Simulation summary

We ran PET-OMat-S (machine-learned potential) on Zr5C2N3 (P-6m2, hexagonal) and found that its lowest zone-centre optic mode frequency (negative when imaginary) is 38.57 cm⁻¹.
When La3Y3Zn3AlGa2 (Imm2, orthorhombic) is calculated with r2SCAN+SOC, the average volume per atom is 24.9 Å^3/atom.
We ran DFT-PBEsol on RuNiGe2 (P4/mmm, tetragonal) (remark: without LO-TO splitting) and found that its highest optical phonon frequency at Γ is 259 cm⁻¹.
When ScSbSe3 (P2_1/m, monoclinic) (-1% uniaxial strain along [100]) is calculated with r2SCAN+D3(BJ), the lowest zone-centre optic mode frequency (negative when imaginary) is 52.05 cm⁻¹.
We ran DFT-r2SCAN on CaYAgSSe2 (Cmcm, orthorhombic) and found that its mass density is 5.040 g cm⁻³, its mean NN distance is 2.668 Å, its a is 4.064 Å, its cell length b is 13.31 Å, its c lattice constant is 10.40 Å and its mean distance between the calcium site and the 11 closest atoms is 3.309 Å.
We ran DFT-r2SCAN on Sr3ZnAl3Si2 (P-62m, hexagonal) and found that its phonon contribution to the basal-plane electrical resistivity at 300 K is 137.3 μΩ cm, its phonon contribution to the c-axis resistivity at 300 K is 71.37 μΩ cm, its EPC constant λ is 1.066 and its average distance an electron travels between collisions at 300 K is 3.431 nm.
We ran DFT-HSE06 on Hf3ZrMo6Cr2 (R3m) and found that its density of states within about 0.4 eV of the Fermi energy is 0.447 states/eV per atom.
When marcasite iron disulfide (Pnnm, orthorhombic) (+1.5% biaxial strain in the (001) plane) is calculated with HSEsol, the calculated min. direct gap is 2.929 eV.